Simulation summary

## Ga$_{5}$AlN$_{5}$P (P3m1, trigonal), +3% biaxial strain in the (0001) plane
PBE results
cell length a: 3.398 Å
unit cell dimension c: 16.19 Å
mass density: 4.888 g/cm³
average nearest-neighbor distance ⟨d$_{NN}$⟩: 2.011 Å
shortest N–X distance (X in the first shell): 1.973 Å
largest N–ligand distance in the first coordination shell: 2.047 Å

## WNbTe4, sheet
LDA (VWN) results
computed E$_{gap}$: 0.00 eV

## CoPdGeSi (P4mm, tetragonal)
LAK results
average volume per atom: 13.8 A^3/atom

## TaCuS$_{2}$ (P6$_{3}$mc, hexagonal), +1.5% biaxial strain in the (0001) plane
r2SCAN results
mean density of states in a window of roughly ±0.2 eV centred on E$_{F}$: 0.028 states/eV per atom

## Mn2AlNbS6 (manganese aluminum niobium sulfide) (R3, No. 146)
PBE results
mass density: 3.867 g/cm³
average nearest-neighbor distance ⟨d$_{NN}$⟩: 2.408 Å
cell length a: 5.982 Å
unit cell dimension c: 17.55 Å
mean first-shell distance ⟨R⟩ for the Mn site: 2.476 Å

## Fe3NiB2 (Cmcm), -2% biaxial strain in the (001) plane
PBEsol results
mean density of states in a window of roughly ±0.4 eV centred on E$_{F}$: 0.851 states/eV per atom
spin polarization near the Fermi level: -19.63 %
maximum local spin moment: 1.726 μ_B
strain energy: 11.48 meV atom⁻¹
avg. in-plane stress (+ = tension): -10.49 GPa

## SnTiC2 (R-3m)
PBE+SOC results
mean density of states in a window of roughly ±0.2 eV centred on E$_{F}$: 0.205 states/eV per atom
mean carrier speed at the Fermi energy: 5.024 10⁵ m/s

## Sr$_{2}$TiSnO$_{6}$ (I4/m, tetragonal), +2% uniaxial strain along [001]
rigid-ion Morse (force field) results
remark: doubtful
strain energy: 2.880 meV atom⁻¹
uniaxial stress (+ tensile, − compressive): 3.496 GPa

## CuSbOSe (R3m)
GW (G0W0 from PBE) results
computed min. direct gap: 1.544 eV

## AuAgZn$_{2}$ (Fm$\bar{3}$m, cubic)
PBE results
ΔH$_{f}$: -0.15 eV atom⁻¹

## BeCd$_{2}$HgTe$_{4}$ (Pm, monoclinic), +0.75% biaxial strain in the (010) plane
PBE results
harmonic mean of the directional hole effective masses: 0.137 m0
strain energy: 0.735 meV atom⁻¹
avg. in-plane stress (+ = tension): 0.543 GPa

## 1T-PtSe$_{2}$ (P$\bar{3}$m1, trigonal)
LDA (VWN) results
remark: doubtful
mean density of states in a window of roughly ±0.2 eV centred on E$_{F}$: 0.246 states/eV per atom
mean carrier speed at the Fermi energy: 4.389 10⁵ m/s